{"formula": "Bi₂I₄O₁₃", "sg": "P2₁2₁2₁", "case": "on the r2SCAN structure", "xc": "HSE", "calculated E_gap [eV]": 4.46}